First-principles data

DFT-HSE06 run on h-BN, Gd-on-B substitution finished: shortest Gd–N separation, defect charge +1 = 2.12 Å, gadolinium displacement from the lattice site in the +1 charge state = 1.27 Å, shortest Gd–N separation, defect charge 0 = 2.11 Å, gadolinium displacement from the lattice site in the 0 charge state = 1.08 Å, shortest Gd–N separation, defect charge -1 = 2.14 Å, gadolinium displacement from the lattice site in the -1 charge state = 1.14 Å